Calculations on a neutral Cu monovacancy (VCu) in AgCuAl (space group P3m1, No. 156) (27-site supercell, all Δμ = 0 relative to the elemental phases) with PBE+rVV10L (remark: doubtful: it includes the strain energy of another functional's geometry) yield a formation energy of 0.82 eV. With PET-MAD-S 1.6 (machine-learned potential), we obtain for a neutral V-on-W antisite in VWGe2Si2 (space group Amm2) (36-atom cell, from the pure elements) a formation energy of -0.28 eV. Calculations on a neutral F monovacancy (VF) (site 3 of 3) in Mg3FeF8 (space group Cmmm, No. 65) (24-site supercell, all Δμ = 0 relative to the elemental phases) with r²SCAN (remark: doubtful: it includes the strain energy of another functional's geometry) yield a formation energy of 6.49 eV. With WC, we obtain for a neutral O interstitial in rock-salt MgS (space group Fm-3m) (32-atom cell, Mg-rich) (remark: doubtful: it includes the strain energy of another functional's geometry) a formation energy of -0.71 eV.